DFT results

According to r²SCAN, Si impurity in RuAl (ruthenium aluminide) (space group #221) (rich limits set by the pure elements or spontaneous vacancies, ignoring other compounds) (remark: this method missed its lab check; this route is in doubt) has an equilibrium activation energy for diffusion by the Ru vacancy mechanism, relative to its most stable site (Ru-rich limit) of 5.28 eV, an activation energy for Al-vacancy-mediated diffusion at equilibrium under Ru-rich conditions, referenced to the most stable site of 5.61 eV, an activation energy for Ru-vacancy-mediated diffusion at equilibrium under Al-rich conditions, referenced to the most stable site of 1.41 eV and an equilibrium activation energy for diffusion by the Al vacancy mechanism, relative to its most stable site (Al-rich limit) of 7.42 eV.

At the LAK on r2SCAN geometries level, a Ga atom (with a share of the trapped electrons; neighbours O at 1.91, 1.93 and 1.94 Å; nearest metal Zn at 2.57 Å; 1.86 Å from the defect) at an O vacancy (charge 0; the missing O was bonded to 1 In, 2 Ga and 1 Zn; nearest metals Zn at 1.7 Å, Ga at 1.8 Å, Ga at 1.9 Å, In at 2.5 Å and Zn at 3.7 Å) in low-density amorphous InGaZnO4 (5.24 g/cm³) (remark: such values missed their lab check; a learned potential made the glass) shows a ⁷¹Ga quadrupolar coupling constant C_Q of -18.2 MHz and a quadrupole asymmetry parameter η of 0.66.

At the ωB97M-V/SMD//B3LYP-D4 level, the first transition state in the aqueous cleavage of the Si-Si bond of SiHF2-SiH3 (a cluster model of silicon) by F⁻ (3 further explicit waters, etchant at 1 mol/L, associative path; at this point: Si-F forms) shows a Si–Si(leaving group) Wiberg bond index of 0.95, an IAO partial charge of the central Si of 1.33 e and an IAO charge on the leaving Si of 0.36 e.

At the RPBE//rev-vdW-DF2 level, the dissociation of Ti(CH3CH(CH3)O)(NH)* into Ti(NH)* and CH3CH(CH3)O* on N/Ti-terminated TiN(100) (remark: this method puts whole depositions too far uphill) shows a reaction energy with each species adsorbed separately of 1.46 eV.

According to r2SCAN+rVV10//rev-vdW-DF2, the breakdown of surface-bound Al(C2H5)3 to adsorbed Al(C2H5)2 and C2H5 fragments on Al-terminated θ-CuAl2(001) already covered by 1.1 × 10¹⁴ acac ligands/cm² (1.83 nm² cell, acac: acetylacetonate) (remark: the same calculation in rev-vdW-DF2 missed its lab check on clean surfaces' barriers; the clean surface's cell may differ in width) has an ETS(covered) − ETS(clean), both relative to the gas phase of 0.07 eV.

At the ωB97M-V//ωB97X-D3(BJ) level, the gas-phase dissociation GeH(OMe)3 → Ge(OMe)3 + H (remark: not checked against measurements) shows a ΔE_diss(0 K) of 3.46 eV.

At the r2SCAN+rVV10 level, the ilmenite phase of NaTaO3 (stress-free) (remark: not checked against measurements; the ilmenite-type cell's phonons weren't tested) shows a ΔE vs. perovskite of 198.4 meV per formula unit.

At the HSE06 on r2SCAN+rVV10 geometries level, a free-standing (010) film of 4 cation layers cut from non-polar orthorhombic (Pbcn) ZrO2 (indexed on a 5.0 × 5.6 × 5.2 Å cell, bare) (remark: not checked against measurements; the Pbcn crystal isn't quite a minimum; it may have no barrier to the lower form; only metastable; the k-mesh can miss a band edge) shows an IP (average of both sides) of 5.28 eV, an electron affinity referenced to the mean vacuum level of the two surfaces of 1.25 eV and a computed band-gap energy (counting any surface states) of 4.0 eV.